First-principles data

| Formula | Space group | Method | Gd site magnetic moment without the 4f moments on Nd [Bohr magnetons] |
|---|---|---|---|
| F8 Gd1 Li2 Nd1 | I4̄, #82 | DFT-r2SCAN | 6.87 |